DFT results

1. one Mg atom on free-standing monolayer 1T-SnS2 with two S vacancies, one in each face and as close as they can be, where it lands: r2SCAN+rVV10 (remark: this method missed its lab check) normal distance to the central plane of the 2D layer 2.22 Å
2. Mg single atom on defective free-standing 1H-WSe2 monolayer with a seven-atom vacancy (1 W + its 6 Se neighbours), at its adsorption site: r2SCAN+rVV10 (remark: this method missed its lab check) normal distance to the central plane of the 2D layer 0.01 Å
3. one Ni atom on free-standing pristine graphene, at 2% biaxial tension, at the transition state for passing through: r2SCAN+rVV10 normal distance to the central plane of the 2D layer 0.20 Å, electrons lost by Ni according to Bader charge analysis 0.64 e, Hirshfeld spin moment of Ni 0.00 μB, total magnetization 0 μB, minimum Ni–C separation 1.73 Å, distortion energy of the sheet 10.27 eV
4. one platinum atom on an unsupported, defect-free monolayer of 1T-HfSe2, transition-state structure for through-plane migration across the sheet: r2SCAN+rVV10 normal distance to the central plane of the 2D layer 0.17 Å, electrons lost by Pt according to Bader charge analysis -0.69 e, Hirshfeld spin moment of Pt 0.00 μB, total magnetization 0 μB, minimum Pt–Se separation 2.41 Å, minimum Pt–Hf separation 2.52 Å